DFT results

compound  space group  method  energy of formation [eV per atom]
Ni13Co2  C2/m  r²SCAN  -0.01
LiCuGa₂Te₄  No. 121  GGA-PBEsol  -0.39